Computed values

PBEsol on HSE06 geometries predicts that a Hf_Al-Mg_Al pair in aluminum nitride (charge +1, spin 1/2, about Cs symmetry, nucleus: N with 4 Al at 1.89 to 1.90 Å, 2.89 Å from the atom with the most spin) has an isotropic ¹⁴N hyperfine coupling a of 1.53 MHz, an axial ¹⁴N hyperfine coupling b (A∥ = a + 2b) of 3.41 MHz, a quadrupole coupling eQVzz/h of ¹⁴N of 0.41 MHz and a net spin on the atom (in its Voronoi cell) of 0.065 electrons. PBEsol on HSE06 geometries gives the Ir_Ga defect in gallium nitride (charge 0, spin 1, about Cs symmetry, nucleus: N with 3 Ga at 1.91 to 1.96 Å and 1 Ir at 2.04 Å, 2.04 Å from the atom with the most spin, mean of 2 alike) an isotropic ¹⁴N hyperfine coupling a of 6.49 MHz, an axial ¹⁴N hyperfine coupling b (A∥ = a + 2b) of 2.31 MHz, a quadrupole coupling eQVzz/h of ¹⁴N of 0.76 MHz and a net spin on the atom (in its Voronoi cell) of 0.161 electrons. DD-PBE0 on HSE06 geometries predicts that a Mg_B-V_N pair in h-boron nitride (at the measured lattice, charge +1, spin 1/2, about Cs symmetry, nucleus: N with 3 B at 1.46 to 1.49 Å, 2.5 Å from the atom with the most spin, mean of 2 alike) has an isotropic ¹⁴N hyperfine coupling a of 1.97 MHz, an axial ¹⁴N hyperfine coupling b (A∥ = a + 2b) of 0.48 MHz, a quadrupole coupling eQVzz/h of ¹⁴N of 0.77 MHz and a net spin on the atom (in its Voronoi cell) of 0.007 electrons.